Computed values

ScI<sub>2</sub>Cl (Immm) by r2SCAN+rVV10 → V/N 34.2 Å³/atom
Zr2SeS2 (C2/m) by r2SCAN, for the best-conducting or the mean polarisation (remark: above a zero of ε1 at 1.75 eV that is too damped to count) → first plasmon energy E<sub>p</sub> (best-conducting or mean polarisation) 19.94 eV